Simulation summary

Calculations on the neutral point defect Hf_i in HfSn2S5Se [P3m1] (36-atom cell) with PBE+D3(BJ) yield a theoretical gap between filled and empty levels of 0.000 eV.

Calculations on a neutral Li interstitial in LiAg3 [P63/mmc] (under +3% of biaxial strain in the (0001) plane, 24-atom cell, Ag-rich) with r2SCAN (remark: doubtful: it includes the strain energy of another functional's geometry) yield a formation energy of 1.61 eV.